DFT results

* amorphous InGaZnO4, In atom (bonded to 6 O; 3.36 Å from the defect) at an O vacancy holding two H (charge 0; as two H on metals; the missing O was bonded to 3 In and 1 Ga; nearest metals Ga at 1.7 Å, In at 2.1 Å, In at 2.3 Å, In at 2.6 Å and Zn at 3.4 Å): LAK on r2SCAN geometries (remark: such values missed their lab check, which had only other elements; a learned potential made the glass) quadrupole coupling C_Q of ¹¹⁵In 243 MHz
* amorphous In-Ga mixed oxide with a molar In-to-Ga ratio of 1:1, In atom (bonded to 6 O at 2.14 to 2.23 Å), no defects, quench #3: HSE06 on r2SCAN geometries (remark: such values missed their lab check, which had only other elements; a learned potential made the glass; the sign means little, as η is near 1) quadrupole coupling C_Q of ¹¹⁵In -108 MHz
* amorphous In2O3, In atom (bonded to 5 O; 3.32 Å from the defect) at interstitial H (charge +1; as a hydroxyl; nearest metals In at 2.5 Å, In at 2.6 Å, In at 2.9 Å, In at 3.1 Å and In at 3.3 Å): HSE06 on r2SCAN geometries (remark: such values missed their lab check, which had only other elements; a learned potential made the glass; the structure isn't a minimum in HSE06) quadrupole coupling C_Q of ¹¹⁵In -130 MHz